Calculated properties

When C_N in sinoite (Si₂N₂O) (charge +1, atom: C with 3 Si at 1.83 to 1.84 Å, part of the defect) is calculated with DFT (r2SCAN), the ground-state Bader charge of C is -1.86 e.
When an O vacancy in amorphous In-Ga oxide (In:Ga = 1:5) (180-atom sample no. 5) is calculated with HSE06 (relaxed in HSE06) + transition-state theory with r²SCAN prefactors (remark: a learned potential made the glass; not checked against measurements), the log10 D_eff [cm²/s] (T = 100 °C, EF = CBM, trapping at q = 0) is -27.5, the log10 D_eff [cm²/s] (T = 200 °C, EF = CBM, trapping at q = 0) is -21.7, the log10 D_eff [cm²/s] (T = 300 °C, EF = CBM, trapping at q = 0) is -17.9 and the log10 D_eff [cm²/s] (T = 400 °C, EF = CBM, trapping at q = 0) is -15.3.